{"compound": "ZnMnCr2O6", "space_group": "R3", "method": "r²SCAN+U", "average spin moment ms per Mn site including the moments it induces [Bohr magnetons]": 3}